First-principles data

Formula; Symmetry; Functional; E_f [eV/atom]
perovskite-type CeRh3B; -; SevenNet-l3i5 (machine-learned potential); -0.77
NbMoTe4; P-3m1; DFT (LDA); -0.35